Computed values

## rhombohedral RhCo4 (R-3m)
SOGGA results
calculated band gap: 0.00 eV

## YNiAl4Ge2 (R-3m), (11-20) surface, 10.2 Å film
DFT-PBEsol results
calculated band gap: 0.00 eV

## monoclinic TaW5 (C2/m), (110) face, d_slab = 9.0 Å
DFT-HSE06 results
calculated band gap: 0.00 eV

## monoclinic Nb4Ru5Co (C2/m), (100) face, d_slab = 13.3 Å
DFT-HSE06 results
calculated band gap: 0.00 eV

## monoclinic Co8Pt3 (C2/m)
SOGGA results
calculated band gap: 0.00 eV

## hexagonal Ta3Se4 (P63/m)
r2SCAN-L results
calculated band gap: 0.00 eV

## Rh3CuZn2, (010)-oriented film, slab thickness ca. 13 Å, Miller indices {110} referred to the underlying cubic lattice
DFT-HSE06 results
calculated band gap: 0.00 eV

## tetragonal Sr2TcO4 (I4/mmm), (001) face, d_slab = 6.4 Å
r2SCAN+rVV10 results
calculated band gap: 0.00 eV

## monoclinic Ag4SiSe4 (Cm), (010) face, d_slab = 4.4 Å
HISS results
calculated band gap: 0.24 eV

## monoclinic Y3FeAg (P21/m), (010) face, d_slab = 5.7 Å
vdW-DF2 results
calculated band gap: 0.00 eV

## rhombohedral LiLuTe2 (R-3m), (11-20) face, d_slab = 10.5 Å
mBEEF results
calculated band gap: 1.41 eV

## hexagonal Fe2Ge (P-62m), (10-10) face, d_slab = 17.1 Å
DFT-PBEsol results
calculated band gap: 0.00 eV

## tetragonal Mg2PdSn2 (I41/amd)
HISS results
calculated band gap: 0.00 eV

## monoclinic InAl4N2P3 (Cm)
vdW-DF2 results
calculated band gap: 0.00 eV

## Zr4Te3Se (Pm)
DFT-HSE06 results
calculated band gap: 0.00 eV

## trigonal CoAgSb2 (P-3m1)
DFT (LDA) results
calculated band gap: 0.00 eV